DFT results

PET-OMat-S (machine-learned potential) gives the (110) surface of MnFeNiGa [F-43m] (4.0 Å film) a surface energy γ of 1.71 J/m².